Calculated properties

| formula | symmetry | case | functional | remark | highest Γ-point phonon frequency [cm^-1] |
|---|---|---|---|---|---|
| tetragonal Mn2Fe2PtNi5 | P4mm | - | PET-OMat-S (machine-learned potential) | without LO-TO splitting | 264 |
| tetragonal MoWO6 | P4/mmm | +0.5% isotropic strain within the (001) plane | PET-OMat-S (machine-learned potential) | without LO-TO splitting | 922 |
| hexagonal La2O2S | P-3m1 | - | PBEsol | without LO-TO splitting | 404 |
| orthorhombic Nb2AsP | Imm2 | +1% isotropic strain within the (001) plane | PET-OMAD-S (machine-learned potential) | without LO-TO splitting | 355 |
| monoclinic W3Ag | P2/m | - | PET-OMAD-S (machine-learned potential) | without LO-TO splitting | 219 |
| L10 TiGa | P4/mmm | [001] axis strained uniaxially by -1.2% | PBE | without LO-TO splitting | 263 |
| trigonal In2PAs | P3m1 | - | PBEsol+D3(BJ) | without LO-TO splitting | 317 |
| SbVBr8 | P2 | - | LDA | without LO-TO splitting | 306 |
| purple gold (AuAl2) | - | ε = +1.5% along [001], all other strain components zero | PET-OMat-S (machine-learned potential) | without LO-TO splitting | 225 |
| cubic Pt3Fe | Pm-3m | with the lattice vectors of Ni3Fe | MACE-MPA-0 (machine-learned potential) | without LO-TO splitting | 349 |
| trigonal InGa3TeSe3 | P3m1 | - | r²SCAN+rVV10 | without LO-TO splitting | 297 |
| cubic YC6 | Pm-3m | - | SevenNet-l3i5 (machine-learned potential) | without LO-TO splitting | 2149 |